trigonal Ir₂RhCo₂ in P3̄m1, Mössbauer signal from 193Ir nuclei by r²SCAN -> quadrupole splitting ΔEQ of Ir 0.58 mm/s, iridium electric field gradient (Vzz) 3.76 ×10²¹ V/m², (Vxx − Vyy)/Vzz at the Ir site 0.00
tetragonal IrMnYGe₂ in I4̄m2, Mössbauer signal from 193Ir nuclei by r²SCAN -> quadrupole splitting ΔEQ of Ir 0.69 mm/s, iridium electric field gradient (Vzz) 4.48 ×10²¹ V/m², (Vxx − Vyy)/Vzz at the Ir site 0.12
TlCoIrCl6 in C2, 193Ir Mössbauer spectrum by r2SCAN+rVV10 -> quadrupole splitting ΔEQ of Ir 0.29 mm/s, iridium electric field gradient (Vzz) 1.89 ×10²¹ V/m², (Vxx − Vyy)/Vzz at the Ir site 0.17
MgNiIrSn in I-4m2, 193Ir Mössbauer spectrum by r²SCAN -> quadrupole splitting ΔEQ of Ir 1.06 mm/s, iridium electric field gradient (Vzz) 6.86 ×10²¹ V/m², (Vxx − Vyy)/Vzz at the Ir site 0.00
tetragonal Ir₂Mg₄La in P4₂/mnm, Mössbauer signal from 193Ir nuclei by r²SCAN -> quadrupole splitting ΔEQ of Ir -3.49 mm/s, iridium electric field gradient (Vzz) -22.6 ×10²¹ V/m², (Vxx − Vyy)/Vzz at the Ir site 0.12
triclinic Au₂Ir₂Mg₇ in P1̄, Mössbauer signal from 193Ir nuclei by r²SCAN -> quadrupole splitting ΔEQ of Ir -0.80 mm/s, iridium electric field gradient (Vzz) -4.65 ×10²¹ V/m², (Vxx − Vyy)/Vzz at the Ir site 0.87
rhombohedral Bi₈AuPt₃ in R3̄, Mössbauer signal from 197Au nuclei by r2SCAN+rVV10 -> quadrupole splitting ΔEQ of Au 0.08 mm/s, gold electric field gradient (Vzz) 0.79 ×10²¹ V/m², (Vxx − Vyy)/Vzz at the Au site 0.00
tetragonal AuPdLa₆ in I4/mmm, Mössbauer signal from 197Au nuclei by r²SCAN -> quadrupole splitting ΔEQ of Au -0.49 mm/s, gold electric field gradient (Vzz) -4.66 ×10²¹ V/m², (Vxx − Vyy)/Vzz at the Au site 0.00
orthorhombic Ir₂WTi₃ in Cmmm, Mössbauer signal from 193Ir nuclei by r²SCAN -> quadrupole splitting ΔEQ of Ir 2.69 mm/s, iridium electric field gradient (Vzz) 17.4 ×10²¹ V/m², (Vxx − Vyy)/Vzz at the Ir site 0.08
Ba3AuGa in C2/m, 197Au Mössbauer spectrum by r²SCAN -> quadrupole splitting ΔEQ of Au -1.50 mm/s, gold electric field gradient (Vzz) -12.6 ×10²¹ V/m², (Vxx − Vyy)/Vzz at the Au site 0.88
monoclinic AuCsPSe₂S in C2/m, Mössbauer signal from 197Au nuclei by r2SCAN+rVV10 -> quadrupole splitting ΔEQ of Au -5.21 mm/s, gold electric field gradient (Vzz) -49.1 ×10²¹ V/m², (Vxx − Vyy)/Vzz at the Au site 0.06
orthorhombic AuPd₅V₂ in Pbam, Mössbauer signal from 197Au nuclei by r²SCAN -> quadrupole splitting ΔEQ of Au -1.24 mm/s, gold electric field gradient (Vzz) -11.7 ×10²¹ V/m², (Vxx − Vyy)/Vzz at the Au site 0.01
tetragonal ZnAuAg₂Mg₂Sc₂ in P4̄m2, Mössbauer signal from 197Au nuclei by r²SCAN -> quadrupole splitting ΔEQ of Au 0.08 mm/s
tetragonal IrCoFe₆ in P4/mmm, Mössbauer signal from 193Ir nuclei by r²SCAN -> quadrupole splitting ΔEQ of Ir -0.13 mm/s, iridium electric field gradient (Vzz) -0.84 ×10²¹ V/m², (Vxx − Vyy)/Vzz at the Ir site 0.00
monoclinic AuK₂I in P2₁/m, Mössbauer signal from 197Au nuclei by r2SCAN+rVV10 -> quadrupole splitting ΔEQ of Au 1.92 mm/s, gold electric field gradient (Vzz) 17.5 ×10²¹ V/m², (Vxx − Vyy)/Vzz at the Au site 0.46
hexagonal InAuZr₄C₂ in P6̄m2, Mössbauer signal from 197Au nuclei by r²SCAN -> quadrupole splitting ΔEQ of Au -3.18 mm/s, gold electric field gradient (Vzz) -30.0 ×10²¹ V/m², (Vxx − Vyy)/Vzz at the Au site 0.00
monoclinic Au₂PtPd₂ in C2/m, Mössbauer signal from 197Au nuclei by r²SCAN -> quadrupole splitting ΔEQ of Au -0.56 mm/s, gold electric field gradient (Vzz) -5.23 ×10²¹ V/m², (Vxx − Vyy)/Vzz at the Au site 0.26
monoclinic IrRh₂RuLa₈ in P2/m, Mössbauer signal from 193Ir nuclei by r²SCAN -> quadrupole splitting ΔEQ of Ir 1.86 mm/s, iridium electric field gradient (Vzz) 12.0 ×10²¹ V/m², (Vxx − Vyy)/Vzz at the Ir site 0.06
orthorhombic IrLuGe in Pnma, Mössbauer signal from 193Ir nuclei by r²SCAN -> quadrupole splitting ΔEQ of Ir -2.47 mm/s, iridium electric field gradient (Vzz) -14.2 ×10²¹ V/m², (Vxx − Vyy)/Vzz at the Ir site 0.91
trigonal Au₂Pd₂Mo in P3̄m1, Mössbauer signal from 197Au nuclei by r²SCAN -> quadrupole splitting ΔEQ of Au 1.13 mm/s, gold electric field gradient (Vzz) 10.7 ×10²¹ V/m², (Vxx − Vyy)/Vzz at the Au site 0.00
Ti3Ir2Au3 in P-62m, 197Au Mössbauer spectrum by r²SCAN -> quadrupole splitting ΔEQ of Au 2.15 mm/s, gold electric field gradient (Vzz) 19.7 ×10²¹ V/m², (Vxx − Vyy)/Vzz at the Au site 0.41
hexagonal PdIrLa₂P₂ in P6̄m2, Mössbauer signal from 193Ir nuclei by r²SCAN -> quadrupole splitting ΔEQ of Ir 5.58 mm/s, iridium electric field gradient (Vzz) 36.2 ×10²¹ V/m², (Vxx − Vyy)/Vzz at the Ir site 0.00
tetragonal Zn₅Au₂Co in I4/mmm, Mössbauer signal from 197Au nuclei by r²SCAN -> quadrupole splitting ΔEQ of Au -0.50 mm/s, gold electric field gradient (Vzz) -4.72 ×10²¹ V/m², (Vxx − Vyy)/Vzz at the Au site 0.02
tetragonal InZn₂Au₂ in P4/mbm, Mössbauer signal from 197Au nuclei by r²SCAN -> quadrupole splitting ΔEQ of Au 1.80 mm/s, gold electric field gradient (Vzz) 14.8 ×10²¹ V/m², (Vxx − Vyy)/Vzz at the Au site 0.98
rhombohedral Ir₃Y₂Ge in R3̄m, Mössbauer signal from 193Ir nuclei by r²SCAN -> quadrupole splitting ΔEQ of Ir 3.83 mm/s, iridium electric field gradient (Vzz) 22.1 ×10²¹ V/m², (Vxx − Vyy)/Vzz at the Ir site 0.88
orthorhombic AuPd₃Ba₄ in Pmm2, Mössbauer signal from 197Au nuclei by r²SCAN -> quadrupole splitting ΔEQ of Au 2.15 mm/s, gold electric field gradient (Vzz) 20.0 ×10²¹ V/m², (Vxx − Vyy)/Vzz at the Au site 0.29
orthorhombic AuTiZr₂ in Ama2, Mössbauer signal from 197Au nuclei by r²SCAN -> quadrupole splitting ΔEQ of Au 0.12 mm/s, gold electric field gradient (Vzz) 1.03 ×10²¹ V/m², (Vxx − Vyy)/Vzz at the Au site 0.94
orthorhombic AlIrY in Pbcm, Mössbauer signal from 193Ir nuclei by r²SCAN -> quadrupole splitting ΔEQ of Ir 3.15 mm/s, iridium electric field gradient (Vzz) 19.5 ×10²¹ V/m², (Vxx − Vyy)/Vzz at the Ir site 0.54
Cs2K2IrO6 in C2/m, 193Ir Mössbauer spectrum by r²SCAN -> quadrupole splitting ΔEQ of Ir 4.04 mm/s, iridium electric field gradient (Vzz) 26.2 ×10²¹ V/m², (Vxx − Vyy)/Vzz at the Ir site 0.03
tetragonal Ir₄Ni in I4/m, Mössbauer signal from 193Ir nuclei by r²SCAN -> quadrupole splitting ΔEQ of Ir -0.78 mm/s, iridium electric field gradient (Vzz) -4.42 ×10²¹ V/m², (Vxx − Vyy)/Vzz at the Ir site 0.95
tetragonal AuIrNi in P4/nmm, Mössbauer signal from 193Ir nuclei by r²SCAN -> quadrupole splitting ΔEQ of Ir 0.14 mm/s, iridium electric field gradient (Vzz) 0.90 ×10²¹ V/m², (Vxx − Vyy)/Vzz at the Ir site 0.00
NaAuPo in Pnma, 197Au Mössbauer spectrum by r2SCAN+rVV10 -> quadrupole splitting ΔEQ of Au -3.85 mm/s, gold electric field gradient (Vzz) -35.1 ×10²¹ V/m², (Vxx − Vyy)/Vzz at the Au site 0.46